First-principles data

PBE0-D3(BJ)/SMD//B3LYP-D4 gives Si nitride Si-N bond cleavage by H2PO4⁻ (Si(NH2)2(OH)-NH2 cluster, aqueous phase) (3 further explicit waters, etchant at 1 mol/L, associative path) (remark: this method missed its lab check) a Gibbs free energy of the reactant complex relative to the separated reactants at 25 °C of -2.9 kJ/mol, a free energy of the Si–O bond-forming transition state TS1 relative to the isolated reactants at 25 °C of 22.5 kJ/mol, a ΔG_IM relative to the sum of the isolated reactants (adduct intermediate, T = 25 °C) of -30.4 kJ/mol, a G(TS2) − G(separated reactants) for the Si–N bond-breaking step at 25 °C of -15.5 kJ/mol and a G_rel of the product complex (25 °C, reference: infinitely separated reactants) of -73.6 kJ/mol.

ωB97M-V/C-PCM//B3LYP-D4 predicts that the Ge–Si bond-breaking reaction in the etching of SiGe by aqueous OH⁻ with N(CH3)4⁺, modeled by the Ge(SiH3)2(OH)-SiH3 cluster (3 further explicit waters, etchant at 1 mol/L, its parts already together, associative path) (remark: this method missed its lab check) has a Gibbs free energy of the reactant complex relative to the separated reactants at 25 °C of 6.5 kJ/mol, a first transition-state free energy with respect to infinitely separated reactants (germanium–oxygen bond formation and hydrogen transfer, 25 °C) of 28.8 kJ/mol, a Gibbs free energy of the first intermediate (adduct) relative to the separated reactants at 25 °C of 17.1 kJ/mol, a free energy of intermediate 2, with the bond cleaved and a new group on the centre, relative to the isolated reactants at 25 °C of 58.4 kJ/mol, a ΔG‡ for H transfer via TS3 measured from the separated reactants at 25 °C of 82.1 kJ/mol and a G_rel of the product complex (25 °C, reference: infinitely separated reactants) of -6.8 kJ/mol.

ωB97M-V/C-PCM//B3LYP-D4 gives the aqueous cleavage of the Si-O bond of SiF3-OSi(OH)3 (a cluster model of SiO2) by water (helped by F⁻) (3 further explicit waters, etchant at 1 mol/L, associative path) (remark: this method missed its lab check) a Gibbs free energy of the reactant complex relative to the separated reactants at 25 °C of -2.6 kJ/mol, a Gibbs free energy of the first intermediate (adduct) relative to the separated reactants at 25 °C of -31.0 kJ/mol, a Gibbs energy at 25 °C of the second transition state, where the silicon–oxygen bond forms, referenced to infinitely separated reactants of -2.9 kJ/mol, a ΔG of the second intermediate vs. separated reactants (adduct, 25 °C) of -11.7 kJ/mol, a ΔG‡ for H transfer via TS3 measured from the separated reactants at 25 °C of 13.6 kJ/mol and a Gibbs free energy change for forming the third intermediate (adduct) from the isolated reactants at 25 °C of 9.1 kJ/mol.

ωB97M-V/C-PCM//B3LYP-D4 predicts that the aqueous cleavage of the Sn-O bond of Sn(OH)3-OSn(OH)3 (a cluster model of SnO2) by H3PO4 (4 further explicit waters, etchant at 1 mol/L, a path on which the metal first binds the new group) (remark: this method missed its lab check; includes the metal's uptake of water; the metal may hold too few waters; forms with a further bridge, which can be much lower, were left out) has a Gibbs free energy of the reactant complex relative to the separated reactants at 25 °C of -109.1 kJ/mol, a free energy of the Sn–O bond-forming transition state TS1 relative to the isolated reactants at 25 °C of -81.4 kJ/mol, a ΔG(INT) relative to isolated reactants (bond unbroken, new metal-bound group other than H₂O, T = 25 °C) of -131.8 kJ/mol and a G_rel of the product complex (25 °C, reference: infinitely separated reactants) of -109.3 kJ/mol.